Simulation summary

We ran RPBE on rescaled r2SCAN geometries on (111) cleavage through a layer of substitutional Sn on Cu sites in copper (Fm-3m) (Sn coverage 9.04 atoms nm⁻² or 1 per 2 primitive 1×1 cells, no net cell charge, cleavage through a 2.06 Å interlayer gap) (remark: not checked against measurements; the guests by themselves already part the crystal) and found that its rigid ΔW_sep per Sn atom (doped minus pure crystal) is -1.00 eV, its σ_max of the rigid traction–separation curve (estimated at the r²SCAN peak position) is 6.77 GPa and its relative change in peak traction compared with the pure crystal, estimated at the r2SCAN peak opening is -60.9 %.